Calculated properties

A substitutional As impurity at the Te site (AsTe) (site 2 of 4) in a sheet of BiSbSeTe2 (1 in 8) was studied in PBE+D3(BJ) (remark: doubtful: it includes the strain energy of another functional's geometry), where its substitution energy E_sub equals 1.12 eV.

Within r2SCAN, a substitutional N impurity at the C site (NC) in tetragonal lanthanum dicarbide (1 in 16) is found to have a substitution energy E_sub of -1.34 eV.

A substitutional Te impurity at the Se site (TeSe) (site 1 of 3) in nevskite (bismuth monoselenide) (1 in 18) was studied in PBE+D3(BJ), where its substitution energy E_sub equals 0.32 eV.

Within RPBE, Ga substituting for Si in NbSiC2 (P63mc) (1 in 8) (remark: doubtful: it includes the strain energy of another functional's geometry) is found to have a substitution energy E_sub of 0.68 eV.

Within r2SCAN+rVV10, a substitutional C impurity at the N site (CN) in germanium(IV) nitride (I-43d, #220) (1 in 16) (remark: doubtful: it includes the strain energy of another functional's geometry) is found to have a substitution energy E_sub of 2.39 eV.

Within PBEsol, a substitutional Br impurity at the Te site (BrTe) (site 2 of 3) in a sheet of Bi2Sb2Se3Te3 (1 in 6) is found to have a substitution energy E_sub of -0.37 eV.

Within PBEsol, V substituting for Ti in half-Heusler TiPtSn (F-43m) (1 in 8) is found to have a substitution energy E_sub of 1.84 eV.

A substitutional Se impurity at the S site (SeS) (site 3 of 6) in Cd2HgS3 (P3m1, #156) (1 in 18) was studied in PET-OMat-S+D3(BJ) (machine-learned potential), where its substitution energy E_sub equals 0.25 eV.

Within r2SCAN, Fe substituting for Ir in A15 V3Ir (Pm-3n) (1 in 8) (remark: doubtful: it includes the strain energy of another functional's geometry) is found to have a substitution energy E_sub of 1.99 eV.

Ga substituting for Ge (3-fold site) in SnGe2SeTe2 (P3m1) (1 in 8) was studied in r2SCAN, where its substitution energy E_sub equals -0.23 eV.

A substitutional Ga impurity at the Si site (GaSi) (site 3 of 10) in Ge2Si5 (R3m, #160) (1 in 30) was studied in LDA (remark: doubtful: it includes the strain energy of another functional's geometry), where its substitution energy E_sub equals 0.50 eV.

Within PBE+D3(BJ), a substitutional Sb impurity at the Sn site (SbSn) (next to 6 Se) in SSe3Sn2 (P3m1, #156) (1 in 8) is found to have a substitution energy E_sub of 0.72 eV.